MgCdZn6O8 (magnesium cadmium zinc oxide) in Pm, nitrogen-on-oxygen substitution (NO) (site 5 of 8), substitution level 1/16
functional: HSE06
calculated widest band gap in the vicinity of the Fermi level: 1.987 eV
calculated energy gap between occupied and unoccupied states: 0.000 eV

alpha-PbO2-type GeO2 in Pbcn, bismuth-on-germanium substitution (BiGe), substitution level 1/8
functional: HSE06
remark: doubtful: a missing or small moment may come from starting with too little spin, or none
calculated widest band gap in the vicinity of the Fermi level: 1.675 eV
calculated energy gap between occupied and unoccupied states: 0.000 eV
net spin magnetisation per cell: 0.000 Bohr magnetons
highest spin magnetic moment among all atomic sites: 0.000 Bohr magnetons
experimental value: undoped GeO2 (rutile, P42/mnm): band gap 4.68 eV

Nb2Cr3Al intermetallic in R-3m, neutral aluminum-on-niobium antisite defect (AlNb), 24-atom cell, μ_i = μ_i(pure element)
functional: HSE06
remark: doubtful: it includes the strain energy of another functional's geometry
ΔE_f: 0.90 eV

TlCl2Br in Cm, sheet, 2 layers
functional: rVV10
remark: doubtful
ionisation energy: 7.21 eV

Ga8As3Sb5 in P1
functional: r²SCAN+SOC
electronic density of states near the Fermi level (within about 0.4 eV): 0.029 states/eV per atom

In3Ga5P4As4 in Cm
functional: PBEsol
formation energy per atom: -0.26 eV atom⁻¹

GdCr2Si2 (gadolinium chromium silicide) in I4/mmm
functional: PET-OMat-S (machine-learned potential)
atomic volume: 16.5 Å³ per atom

K3CuC4N4 in R3c, boron-on-carbon substitution (BC) (2-fold site), substitution level 1/8
functional: PBEsol
net spin magnetisation per cell: 1 Bohr magnetons
highest spin magnetic moment among all atomic sites: 0.174 Bohr magnetons

Li3RuO4 (lithium ruthenium oxide) in P2/c, neutral missing lithium atom (VLi) (site 1 of 3), 32-atom supercell
functional: HSE06
average outward displacement of the defect's nearest neighbors: 0.074 Å
largest displacement of a host atom: 0.121 Å

VNi3 intermetallic in P63/mmc
functional: HISS
electronic density of states near the Fermi level (within about 0.2 eV): 0.529 states/eV per atom

Sc6IrSb2 in P31m, neutral Sb vacancy, 27-atom cell, from the pure elements
functional: r²SCAN
ΔE_f: 3.86 eV

MgZnGa2Al2O8 in Imm2
functional: PBEsol
ρ_calc: 4.894 g/cm3
mean nearest-neighbor separation: 1.938 Å
lattice parameter a: 5.777 Å
b-axis lattice constant: 5.854 Å
unit-cell edge length c: 8.249 Å
avg. distance from Mg to its 4 NNs: 1.960 Å

hexagonal W2N3, fluorine-on-nitrogen substitution (FN) (6-fold site), 16.7% F doping
functional: r²SCAN+rVV10
electronic density of states near the Fermi level (within about 0.4 eV): 0.450 states/eV per atom

MgZnO2 in P63mc, neutral Mg vacancy, 32-atom cell
functional: mTASK
net spin magnetisation per cell: 1.968 Bohr magnetons
highest spin magnetic moment among all atomic sites: 0.508 Bohr magnetons

Hf2InC (hafnium indium carbide) in R3m, (11-20) facet, film thickness 6.6 Å
functional: PBEsol
surface energy γ: 2.32 J/m^2

Mo3VS5Se3 in Pm
functional: r²SCAN+D3(BJ)
lattice parameter a: 5.579 Å
b-axis lattice constant: 3.221 Å
unit-cell edge length c: 12.42 Å

LaCoPoO6 in P312, (11-20) facet, film thickness 10.4 Å
functional: HSE06
magnetization M: 0.11 Bohr magnetons per atom

WZ GaAs, calcium-on-gallium substitution (CaGa), substitution level 1/18
functional: HSE06
remark: doubtful
net spin magnetisation per cell: 0.500 Bohr magnetons
highest spin magnetic moment among all atomic sites: 0.053 Bohr magnetons

LuSc5IrO12 (lutetium scandium iridium oxide) in P1
functional: r²SCAN
formation energy per atom: -3.21 eV atom⁻¹

Ca2Ag in I4/mcm, neutral Ca vacancy, 24-atom cell
functional: HSE06
electronic density of states near the Fermi level (within about 0.4 eV): 0.614 states/eV per atom

InAlS2 (indium aluminum sulfide) in Pnma
functional: r²SCAN+rVV10
m_e*: 0.29 m₀

CoTiRhSe4 (cobalt titanium rhodium selenide) in Cm, (010) facet, film thickness 3.5 Å
functional: HSE06
ionisation energy: 5.88 eV

Sb3AsSe6 in P21/m, sheet, 2 layers
functional: HSE06+D3
ionisation energy: 5.23 eV

SrHBr2 in Pm
functional: r²SCAN
B_0: 22 GPa

AgOF in C2/m, (010) facet, film thickness 4.8 Å
functional: r²SCAN+D3(BJ)
EA: 5.52 eV

VCu3Ru5 intermetallic in Imm2
functional: HSE06
calculated electronic band gap: 0.00 eV

Mg6Ir2Ag intermetallic in P-3m1, (11-20) facet, film thickness 6.8 Å
functional: PBEsol
electron work function: 3.98 eV

Cd2AlIn3O8 (cadmium aluminum indium oxide) in R-3m
functional: HSE06
ρ_calc: 6.632 g/cm3
mean nearest-neighbor separation: 2.059 Å
lattice parameter a: 6.414 Å
unit-cell edge length c: 15.27 Å
avg. distance from In to its 6 NNs: 2.168 Å
avg. distance from Al to its 6 NNs: 1.978 Å

Pd2Ge (palladium germanide) in P31m, copper-on-palladium substitution (CuPd) (11-fold site), substitution level 1/18
functional: r²SCAN
electronic density of states near the Fermi level (within about 0.4 eV): 0.196 states/eV per atom

TaPt2S3Se3 in Cm
functional: rVV10
electronic density of states near the Fermi level (within about 0.2 eV): 0.500 states/eV per atom
G_Hill: 22.99 GPa
Hill-averaged Young's modulus: 58.88 GPa
ν_VRH: 0.281

SnPt4Se10 (tin platinum selenide) in P-3m1, neutral missing selenium atom (VSe) (site 4 of 5), 45-atom supercell
functional: HSE06+D3(BJ)
electronic density of states near the Fermi level (within about 0.4 eV): 0.142 states/eV per atom

cubic K2SiF6 in Fm-3m
functional: r²SCAN
m_e*: 0.56 m₀